At the SevenNet-0 (machine-learned potential) level, Cr2NiCN (Cmc21) shows an atomic volume of 8.9 Å³ per atom.
According to PBEsol, the europium cobalt ruthenium silicide Eu2CoRu3Si4 (C222) has a mean Co–neighbor distance (4 nearest neighbors) of 2.305 Å.
At the HSE06 level, the (100) surface of ordered GeS0.5Te0.5 (P21/m) (film thickness 17.3 Å) shows a conduction band minimum below the vacuum level of 3.41 eV.
According to PBEsol, NaCN (Pnma) has a conduction-band effective mass of 1.89 m0.
According to PBEsol, GaPtAg6 (P4/mmm) has an atomic volume of 16.2 Å³ per atom.
According to HSE06, the yttrium cobalt antimonide YCoSb2 (P4/nmm) has a DOS within ~0.2 eV of EF of 0.468 states/eV per atom, a spin polarization ratio near the Fermi energy of -45.83 % and a maximum atom-resolved spin moment of 1.808 μB.
According to r2SCAN, Cd_{Te}^{0} (next to 4 Cd) in Mg3Cd3Se4Te2 (P3m1) (48-atom simulation cell, with respect to the elemental phases) has a defect formation enthalpy ΔHf of 3.18 eV.
According to r2SCAN, intermetallic RhCu5 (C2/m) has a formation energy of 0.02 eV/atom.